First-principles data

Formula; Symmetry; Functional; Result
P₄S₁₂V₃; C2, no. 5; r2SCAN+rVV10; "mean Bader charge (V) 1.43 e; mean Bader charge (P) 1.19 e; mean Bader charge (S) -0.76 e"
CoLiSe₂; P3̄m1, no. 164; r²SCAN; "mean Bader charge (Li) 0.89 e; mean Bader charge (Co) 0.62 e; mean Bader charge (Se) -0.76 e"
FeMn₅Rh₆; Immm, no. 71; r²SCAN; "mean Bader charge (Mn) 0.82 e; mean Bader charge (Fe) 0.70 e; mean Bader charge (Rh) -0.80 e"
Cs2Co2PaO6; P21/m; r2SCAN+U; "mean Bader charge (Cs) 0.85 e; mean Bader charge (Co) 1.36 e; mean Bader charge (Pa) 2.98 e; mean Bader charge (O) -1.23 e"
Al₄Co₂GaZr; I4/mmm, no. 139; r²SCAN; "mean Bader charge (Zr) 1.10 e; mean Bader charge (Co) -2.71 e; mean Bader charge (Ga) -0.99 e; mean Bader charge (Al) 1.32 e"
GaPtV₂; P4/mmm, no. 123; r²SCAN; "mean Bader charge (V) 0.86 e; mean Bader charge (Pt) -1.67 e; mean Bader charge (Ga) -0.05 e"
CaN₂Sn₃Sr₆; Cmmm, no. 65; r²SCAN; "mean Bader charge (Sr) 1.32 e; mean Bader charge (Ca) 1.36 e; mean Bader charge (Sn) -1.75 e; mean Bader charge (N) -2.03 e"
Gd₅Si₃; P6₃/mcm, no. 193; r²SCAN; "mean Bader charge (Gd) 1.26 e; mean Bader charge (Si) -2.10 e"
Cr₂LaO₈Y; I4̄m2, no. 119; r2SCAN+U; "mean Bader charge (La) 2.24 e; mean Bader charge (Y) 2.32 e; mean Bader charge (Cr) 2.11 e; mean Bader charge (O) -1.10 e"
Hf₅N₃Sc; C2/m, no. 12; r²SCAN; "mean Bader charge (Sc) 1.49 e; mean Bader charge (Hf) 0.92 e; mean Bader charge (N) -2.04 e"
B₅Ca₂Fe₃; C2, no. 5; r²SCAN; "mean Bader charge (Ca) 1.36 e; mean Bader charge (Fe) 0.04 e; mean Bader charge (B) -0.57 e"
CaMgAu6; Pmm2; r²SCAN; "mean Bader charge (Ca) 1.41 e; mean Bader charge (Mg) 1.66 e; mean Bader charge (Au) -0.51 e"
AlFe₆Zr₅; Immm, no. 71; r²SCAN; "mean Bader charge (Zr) 1.22 e; mean Bader charge (Fe) -1.08 e; mean Bader charge (Al) 0.40 e"
GeNbZr₂; P4/mmm, no. 123; r²SCAN; "mean Bader charge (Zr) 0.98 e; mean Bader charge (Nb) -0.50 e; mean Bader charge (Ge) -1.45 e"
Ba₆Br₂S₃Se; C2/m, no. 12; r2SCAN+rVV10; "mean Bader charge (Ba) 1.33 e; mean Bader charge (Se) -1.53 e; mean Bader charge (S) -1.55 e; mean Bader charge (Br) -0.91 e"
FeNbNiRu; Pmmm, no. 47; r²SCAN; "mean Bader charge (Nb) 1.19 e; mean Bader charge (Fe) 0.12 e; mean Bader charge (Ni) -0.50 e; mean Bader charge (Ru) -0.81 e"